* wurtzite ZnO with Mg on 16.7% of the cation sites, (0001) film at -1% biaxial strain, one quasi-random Zn40Mg8O48 cell, uniform polarization reversal through the layered hexagonal structure: GGA-PBEsol (remark: the same calculation in r2SCAN+rVV10 missed its lab check; real films switch at far lower fields) intrinsic switching field from the maximum slope of the energy path, forward 30.9 MV/cm, backward-switching intrinsic E<sub>c</sub>, from the steepest gradient of the energy–polarization path 30.8 MV/cm
* single gas-phase pair of neutral Si and W atoms, state: lowest found, energy reference: free atoms: scalar-relativistic CCSD(T) (remark: not checked against measurements; lacks spin-orbit coupling, which matters here) E<sub>int</sub> at R = 1.6 Å 5.992 eV, E<sub>int</sub> at R = 2 Å -2.147 eV, E<sub>int</sub> at R = 2.2 Å -2.815 eV
* otherwise H-passivated Si(001)-2×1 surface with rebonded SB steps, reaction SiH3Cl(g) → SiH3* + Cl* (dissociative adsorption) at two neighbouring rebonded atoms at a step's foot (bare Si and bare Si), periodic surface cell, 4.73 nm²: r2SCAN+rVV10 zero-point vibrational contribution to the activation energy out of the adsorbed precursor state -0.01 eV, ZPE correction to the apparent activation barrier, measured from the separated reactants 0.00 eV, zero-point energy correction to the adsorption energy before reaction 0.01 eV, ZPE contribution to the overall reaction energy, from the separated reactants to the product 0.02 eV
* a-Al<sub>2</sub>O<sub>3</sub> with an OH site density of 7.2 sites/nm², reaction O-[C3H9Si]* + MoF6 → O-MoF5* + [C3H9Si]F at a full inhibitor layer of (dimethylamino)trimethylsilane (bound by SiMe3(NMe2) + H* → SiC3H9* + C2H7N; 2.7 per nm²), 1.11 nm² surface unit cell, gas-phase pressure of 10 Pa: transition-state theory on optB88-vdW//r2SCAN+rVV10 (remark: not checked against measurements; one patch of a glass that a learned potential made; the slab has a lower form; with estimated vibrations) Arrhenius activation energy for reaction from the adsorbed state (400 °C) 1.11 eV, log10 of the rate constant from the adsorbed state in s⁻¹ at 400 °C 2.0, log10 of the back-reaction rate constant in s⁻¹ at 400 °C 0.8, base-10 logarithm of the reactive sticking coefficient, 400 °C -9.7
* the gas-phase dissociative ionization e⁻ + Sb(OMe)3 → Sb(OMe)2 + OCH3⁺ (rearranged) + 2 e⁻: r2SCAN-D4//ωB97X-D3(BJ) (remark: not checked against measurements) thermochemical onset at 0 K 10.47 eV
* single gas-phase pair of neutral Zr and Tc atoms, state: lowest found, energy reference: free atoms: scalar-relativistic MP2 (remark: not checked against measurements; far from CCSD(T), as second order isn't enough) E<sub>int</sub> at R = 1.4 Å 14.98 eV
* amorphous In-Ga-Zn-O (In:Ga:Zn = 4:2:3), O atom (bonded to 3 In and 1 Ga; to 2 In and 1 Ga without the defect; 2.86 Å from the defect) at interstitial H (charge -1; as H on metal; nearest metals In at 1.8 Å, In at 2.0 Å, Ga at 2.8 Å, Zn at 3.3 Å and Zn at 3.4 Å): HSE06 on r2SCAN geometries (remark: such values missed their lab check; a learned potential made the glass; usually not the lowest form at this charge; includes a lasting rearrangement of the glass) ¹⁷O quadrupolar coupling constant C_Q 3.31 MHz
* (301)-oriented Al surface (Fm-3m), miscut from (100), without reconstruction: GGA-PBEsol (remark: not checked against measurements) workfunction 4.25 eV [experiment: Al (α-Al, fcc, Fm-3m): work function 4.28 eV]
* CH<sub>2</sub>CHCH<sub>2</sub>* on Si-terminated PtSi(011) (axis setting b < a < c), cell cross-section 1.58 nm^2: r2SCAN+rVV10//rev-vdW-DF2 (remark: not checked against measurements; the surface itself rearranges; a forced packing, past saturation) mean energy of formation per adsorbate from CH<sub>4</sub>(g) and H<sub>2</sub>(g) at 8.2 per nm² 3.39 eV, mean energy of formation per adsorbate from CH<sub>4</sub>(g) and H<sub>2</sub>(g) at 8.9 per nm² 3.66 eV
* 3C-SiC (F-43m), Mn on C's site, charge +2, 3 unpaired electrons, Mn relaxed off the site, like an interstitial beside a vacancy: PBEsol (partly with r2SCAN force constants) + T-matrix (remark: not checked against measurements; the defect's scattering is probably a little low; a weak resonance can come from the cell's size; leaves out scattering by the defect's spin or reorientation; from a small supercell, whose images affect the defect strongly) phonon frequency at the scattering resonance 3.6 THz
* monoclinic HfO<sub>2</sub>, substitutional Ca impurity at the Hf site: HSE distance between Ca and its nearest neighbor O in the +2 charge state 2.16 Å, displacement of Ca from the lattice site in charge state +2 0.14 Å, distance between Ca and its nearest neighbor O in the +1 charge state 2.16 Å, displacement of Ca from the lattice site in charge state +1 0.23 Å, distance between Ca and its nearest neighbor O in the 0 charge state 2.19 Å, displacement of Ca from the lattice site in charge state 0 0.18 Å
* single gas-phase pair of neutral N and Xe atoms, state: lowest found, energy reference: free atoms: scalar-relativistic CCSD(T) (remark: not checked against measurements) E<sub>int</sub> at R = 1.8 Å 3.019 eV, E<sub>int</sub> at R = 2 Å 2.358 eV, E<sub>int</sub> at R = 2.2 Å 1.651 eV, E<sub>int</sub> at R = 2.4 Å 0.926 eV, E<sub>int</sub> at R = 2.6 Å 0.496 eV, E<sub>int</sub> at R = 2.8 Å 0.252 eV
* Ni4/Ru(0001), best structure from the search, no reaction with the substrate: r2SCAN+rVV10 (remark: this method missed its lab check; the program warned about an electronic state) per-atom dissociation energy of the supported cluster into isolated adatoms 0.29 eV, detachment energy of one atom to an isolated adatom 0.39 eV, excess energy per atom relative to the bulk metal 0.51 eV, average binding energy per atom of the supported cluster, free-atom reference (positive = bound) 4.33 eV, reaction energy for dissociation into adsorbed fragments of 2 and 2 atoms 0.70 eV
* gas-phase dissociative ionization e⁻ + SiHEt2 → SiHEt⁺ + C2H5 + 2 e⁻: PBE0-D3(BJ)//ωB97X-D3(BJ) (remark: not checked against measurements) thermochemical onset at 0 K 10.52 eV
* beta-Si<sub>3</sub>N<sub>4</sub>, N interstitial, total magnetization (μB): 1 for q = +2, 0 for q = +1: HSE ΔQ in the one-dimensional configuration coordinate diagram (+2/+1) 3.19 amu^½ Å, maximum ionic displacement between the +2 and +1 charge states 0.34 Å
* SiO<sub>2</sub> (amorphous, 4.1 surface OH per nm²), N atom (in a molecule with no bond to the surface; bonded to C and N; accepting an H bond from O) of intact adsorbed 1,2,4-triazole, adsorbate coverage of 0.69 per nm²: r2SCAN+rVV10 (remark: one small patch, and a learned potential made the glass; the surface is metastable, as it has a lower form) bond distance R(N–C) 1.32 Å, internuclear distance of the nitrogen-nitrogen bond 1.35 Å, H···A hydrogen-bond length (accepted from O) 1.89 Å, height z (z = 0 at the top heavy atom of the adsorbate-free surface) -0.4 Å